1. Ca(N3)2 (space group Fddd): DFT (r2SCAN) bulk modulus 52 GPa; vs experiment: bulk modulus 31 GPa